First-principles data

PBEsol ΔSCF on r²SCAN+rVV10 geometries run on bare In0.5Ga0.5As(110), O atom (bonded to H and C; donating an H bond to O) of intact adsorbed acetylacetone (enol), coverage 0.69 per nm² (remark: not checked against measurements; the alloy is an ordered stand-in; less sure, as electrons probably drifted into a level that the hole pulls down) finished: O 1s XPS binding-energy shift w.r.t. O bonded to H and C in gas-phase 2,4-pentanedione (Hacac) = -0.29 eV